Calculated properties

DFT-r2SCAN gives Mo on Ru's site in amorphous Ru46W28N26 (mean over sites) (remark: not checked against measurements; a learned potential made the glass; only 2 sites gave a value; sites were chosen for an easy hop of the host's atom) a barrier to hop into a neighbouring Ru vacancy of 0.88 eV.
r²SCAN ΔSCF on r²SCAN+rVV10 geometries gives an N atom (in a molecule with no bond to the surface; bonded to 2 C and Hf; one of 3 alike) of intact adsorbed HfCp(NMe2)3 on amorphous SiO₂ bearing 4.1 silicon-bound CH₃ groups per square nanometer (adsorbed at a surface density of 0.69 × 10¹⁴ per cm²) (remark: its lab check passed, but had no case like this; one small patch, and a learned potential made the glass) a core-level N 1s binding energy (from the vacuum level of the adsorbate-free surface, calibrated to one measured line) of 402.11 eV.
r²SCAN+rVV10 predicts that a single Mo adatom on Mo(110) with Zr in a quarter of its top layer (remark: the added element's arrangement is assumed) has a distance to the nearest Mo atom (at its lowest site) of 2.45 Å, a height above the clean surface's outermost atom (at its lowest site) of 1.48 Å, a Bader charge (at its lowest site) of -0.29 e and a magnitude of its Hirshfeld spin moment (at its lowest site) of 0.00 μB.
DFT-r2SCAN gives the Ga–N complex (Ga_Hf–N_O) in ordered Hf₀.₅Zr₀.₅O₂ [Pc, no. 7] (-2 charge state, polar o-phase, Hf and Zr ordered on alternate (001) planes, O site with O–Hf = 2.12–2.24 Å (×2) and O–Zr = 2.15–2.26 Å (×2)) (remark: such values missed their lab check, which had only other elements; the frozen core may make Hf's shifts 10 to 20% too large) an initial-state Hf 4f binding-energy shift from the perfect crystal (one atom 2.8 Å from the defect's centre) of -0.67 eV.
LAK on r²SCAN geometries predicts that a Ga atom (neighbours O at 1.78, 1.83, 1.86 and 1.90 Å; nearest metal Ga at 2.78 Å; 2.56 Å from the defect) at interstitial H (charge 0; as H on metal; nearest metals Zn at 1.7 Å, Zn at 2.0 Å, Ga at 2.6 Å, Ga at 3.3 Å and In at 3.3 Å) in amorphous oxide with a metal composition of In:Ga:Zn = 1:1:2 (remark: a learned potential made the glass; the structure isn't a minimum in HSE06; this form is never the stable one in HSE06) has a net s spin on the atom (in its PAW sphere) of -0.003 electrons, a net p spin on the atom (in its PAW sphere) of -0.004 electrons and a net d spin on the atom (in its PAW sphere) of 0.000 electrons.
RPBE ΔSCF on r²SCAN+rVV10 geometries predicts that a Cl atom (bonded to Si) of intact adsorbed SiHCl3 on pristine (010) facet of Pnma NiSi (smallest lattice constant b) (adsorbed at a surface density of 0.89 × 10¹⁴ per cm²) (remark: not checked against measurements; the thin slab distorts; the surface is metastable, as it has a lower form; at best metastable, as a reacted form is lower) has a core-level Cl 2p3/2 binding-energy shift (relative to Cl bonded to Si in gaseous SiHCl3, after adding the adsorbate-free surface's work function) of -2.77 eV.
DFT (LDA) gives wurtzite ZnO alloyed with Ca at 25% of the cation sites ((0001) film, -1% epitaxial strain, one Zn₃₆Ca₁₂O₄₈ SQS supercell) (remark: not checked against measurements) a lattice constant a of 3.291 Å and a lattice constant c of 5.240 Å.
scalar-relativistic MP2 gives the isolated neutral Fe–Tl diatomic system (lowest state found, impact parameter b = 0, vs. Ecm) (remark: not checked against measurements; lacks spin-orbit coupling, which matters here) a distance of closest approach (at 1 eV) of 2.140 Å and a distance of closest approach (at 100 eV) of 1.141 Å.
RPBE + transition-state theory with r²SCAN vibrations predicts that TaSi2 [P6222] (0.2 at.% excess Ta) (remark: the same calculation in r2SCAN missed its lab check on diffusion in compounds; a lower path may exist) has a Arrhenius activation energy at 300 °C of the net-transport (not tracer) diffusivity of whole formula units (in the basal plane) of 2.23 eV, a log10 of the net-transport (not tracer) diffusivity of whole formula units in cm²/s at 100 °C (in the basal plane) of -33.9, a log10 of the net-transport (not tracer) diffusivity of whole formula units in cm²/s at 300 °C (in the basal plane) of -23.4 and a log10 of the net-transport (not tracer) diffusivity of whole formula units in cm²/s at 400 °C (in the basal plane) of -20.5.
r²SCAN+rVV10 predicts that pyrrole adsorbed on TiN(111), with a full layer of O in the places of the next N, and H on one O in three (coverage 1.08 per nm², intact) (remark: an idealized termination) has a net Bader charge on the adsorbate of 0.03 e and a work function change on adsorption of 0.35 eV.
r²SCAN+rVV10 gives a surface Co atom (bonded to 6 Si, and to C of the adsorbate; 0.5 Å below the adsorbate-free surface's top heavy atom) beside reacted CF2 (split into CF (on Co and Si) and F (on Si)) on clean Si-Co-Si trilayer-terminated CoSi₂(111) (adsorbed at a surface density of 0.91 × 10¹⁴ per cm²) (remark: other products may be lower) a shortest bond length Co-Si of 2.29 Å, a longest bond length Co-Si of 2.36 Å and a bond length Co-C (to the adsorbate) of 1.96 Å.
DFT (LDA) gives Ti at the Σ5 (310)[001] symmetric tilt grain boundary in fcc Cu (substituting for Cu, 1.24 solute atoms per nm²) a magnetic moment of the Ti solute of 0.00 μB.